DFT results

compound  case  method  remark  result
a-InGaZnO (In:Ga:Zn = 3:2:1)  36 In atoms, undefected host, quenched structure no. 7  LAK on r2SCAN geometries  such values missed their lab check, which had only other elements; a learned potential made the glass  mean size of the quadrupole coupling C_Q of ¹¹⁵In (over all) 193 MHz; mean size of the quadrupole coupling C_Q of ¹¹⁵In (over the 13 bonded to 5 O) 252 MHz; mean size of the quadrupole coupling C_Q of ¹¹⁵In (over the 22 bonded to 6 O) 161 MHz
amorphous In-Ga-Zn oxide (In:Ga:Zn = 2:1:3)  24 In atoms, defect-free, quenched sample 7  LAK on r2SCAN geometries  such values missed their lab check, which had only other elements; a learned potential made the glass  mean size of the quadrupole coupling C_Q of ¹¹⁵In (over all) 205 MHz; mean size of the quadrupole coupling C_Q of ¹¹⁵In (over the 13 bonded to 5 O) 222 MHz; mean size of the quadrupole coupling C_Q of ¹¹⁵In (over the 11 bonded to 6 O) 185 MHz